Calculated properties

Crystal  Space group  Case  Functional  Remark  Electron affinity [eV]  experimental value
ZrSiC2  R3m  (11-20) surface, 6.6 Å film  DFT-PBEsol  -  2.92  -
wurtzite aluminum nitride(10-10) surface  P6₃mc, #186  8.1 Å slab  DFT-r2SCAN  -  2.72  AlN (P63mc): electron affinity = 1.9 eV
rocksalt lithium chloride(110) surface  Fm-3m, #225  19.7 Å slab  DFT-PBE  -  1.53  -
tetragonal zirconium dioxide(100) surface  -  9.0 Å slab  DFT-PBEsol  -  2.13  ZrO2 (phase not stated): electron affinity = 2.5 eV
ordered In₀.₅Al₀.₅N(010) surface  Pna2₁, #33  10.0 Å slab  PBE+D3  -  4.21  -
gallium(II) chloride(001) surface  Pnna, #52  14.2 Å slab  DFT-PBEsol  -  3.44  -
Li3Bi  P63/mmc  (0001) surface, 12.7 Å film  DFT-PBEsol  -  2.32  -
silicon dioxide(010) surface  Cc, #9  4.3 Å slab  PBEsol+D3(BJ)  -  2.09  SiO2 (amorphous): electron affinity = 0.9 eV (298 K)
alpha-arsenic tritelluride  C2/m, #12  sheet, thickness 1 layer  PBE+D3(BJ)  -  4.03  -
cubic potassium antimonide(110) surface  -  5.9 Å slab  DFT-PBEsol  -  2.02  K3Sb (cubic, Fm-3m): electron affinity = 0.9 eV (p-type)
2H-WSSe  P63mc  sheet, 2 layers  DFT-PBE  doubtful  4.53  -
ordered SnGePI₀.₅Br₀.₅  -  sheet  DFT (LDA)  doubtful  4.71  -
beta-Y2Si2O7  C2/m  (110) surface, 16.3 Å film  DFT-PBE  -  2.07  -
bismuth telluride chloride  P6₃mc, #186  sheet, number of layers: 3  r2SCAN+D3(BJ)  doubtful  6.62  -
tungsten disulphide  -  neutral vacancy on the S sublattice in a sheet, supercell of 36 atoms at an in-plane biaxial strain of +1.2%  DFT-PBEsol  -  4.44  -
magnesium germanium nitride(11-20) surface  P3m1, #156  9.6 Å slab  PBE0@PBE  -  3.31  -
tetragonal rutile stannic oxide(100) surface  -  7.2 Å slab  RPBE  -  6.50  SnO2 (P42/mnm): electron affinity = 4.8 eV
BaHfSbBi  R3m  (11-20) surface, 8.8 Å film  optB88-vdW  -  3.63  -
alpha-Ga2O3  R-3c  (0001) surface, 6.7 Å film  DFT-PBEsol  -  4.09  Ga2O3 (C2/m): electron affinity = 4 eV (approximate)
MgCdS2  P3m1  (11-20) surface, 8.2 Å film  PW91  -  3.96  -
In₃PAs₂(110) surface  C222₁, #20  17.1 Å slab  DFT-PBEsol  -  4.06  -
hexagonal lanthanum oxysulfide(10-11) surface  -  12.4 Å slab  DFT-PBEsol  -  2.01  -
ordered Sn₀.₅Si₀.₅O₂(100) surface  P-42₁m, #113  9.1 Å slab  DFT-r2SCAN  -  5.05  -
Na₃BiO₄(100) surface  I-42m, #121  13.1 Å slab  HSE06@PBE  -  4.80  -